Formula	Case	Functional	Remark	Result
In-Ga-Zn oxide (amorphous, 1:3:6 metal atomic ratio)	O atom (bonded to 4 Zn; 3.05 Å from the defect) at an O vacancy holding one H (charge +1; as H on metal; the missing O was bonded to 1 In, 1 Ga and 2 Zn; nearest metals Ga at 1.9 Å, Zn at 2.0 Å, Zn at 2.4 Å, In at 2.8 Å and Zn at 3.6 Å)	LAK on r²SCAN geometries	such values missed their lab check; a learned potential made the glass	quadrupole coupling C_Q of ¹⁷O -0.64 MHz
monoclinic HfO2	Mg-N pair (MgHf–NO), ground-state configuration in each charge state	DD-r²SCAN	the supercell may bias an open shell's anisotropy; not checked against measurements	lowest principal value of the elastic dipole (positive if it expands the crystal) (charge 0) -4.1 eV; middle principal value of the elastic dipole (positive if it expands the crystal) (charge 0) 1.2 eV; highest principal value of the elastic dipole (positive if it expands the crystal) (charge 0) 6.4 eV
Fe-doped wurtzite AlN with Fe on 16.7% of cation sites	zero pressure, one Al40Fe8N48 SQS	DFT (r2SCAN)	the same calculation in r2SCAN+rVV10 missed its lab check; an electronic state is unsure	electromechanical coupling kt² 5.2 %
N2H4* → NH2NH* + H* on acac-precovered Ru(0001) (1.9 acac/nm²)	1.59 nm² cell, acac: acetylacetonate	RPBE//rev-vdW-DF2	not checked against measurements	reaction energy (each species adsorbed separately) 0.33 eV
dissociation of adsorbed Nb(CH3)Cl2 into Nb(CH3)Cl* and Cl* on Si-terminated NbSi2(10-12)	-	RPBE//rev-vdW-DF2	this method puts whole depositions too far uphill; the surface itself rearranges	reaction energy (each species adsorbed separately) -0.12 eV
SiO2 glass	one H2O molecule, at the limiting aperture of a single model cell, centered 2.48 Å from the closest atom of the undeformed glass, with a nearest contact of 1.86 Å from diffusant H to network O	transition-state theory on r²SCAN+rVV10	this method missed its lab check on average over such films; a learned potential made the glass; the gas only turns or shifts at the saddle; the barrier is only a lower bound for its path; one of the path's saddles is unconfirmed, so the barrier may be too low; the top is approximate, as no saddle converged; uncertain by an order of magnitude or more; a real film may be far more permeable	log10 of the permeability in mol/(m s Pa) (that cell's, dilute gas, 200 °C) -13.2; log10 of the permeability in mol/(m s Pa) (that cell's, dilute gas, 400 °C) -13.6; log10 of the permeability in mol/(m s Pa) (that cell's, dilute gas, 900 °C) -13.8
F atom adsorbed on the clean Re(0001) surface	adsorbate loading of 0.95 per nm²	RPBE	the same calculation in r2SCAN+rVV10 missed its lab check	adsorption energy (negative if bound) -3.91 eV; adsorption energy (against half a free F2 molecule) -2.93 eV
gas-phase reaction SiH4 + H2S → SiH3(SH) + H2	-	transition-state theory on PBE0-D3(BJ)	not checked against measurements; the barrier from the reactants' complex may be much higher	log10 of the rate per molecule in s⁻¹ under 100 Pa of the co-reactant (200 °C) -16.1; log10 of the rate per molecule in s⁻¹ under 100 Pa of the co-reactant (300 °C) -12.5; log10 of the rate per molecule in s⁻¹ under 100 Pa of the co-reactant (400 °C) -10.0